crystal & symmetry & system & theory & ionization energy [eV] \\
\hline
ordered Ga₀.₂₅Al₀.₇₅Sb & No. 160 & (11-20) surface plane, film thickness 4.4 Å & PBE & 5.05 \\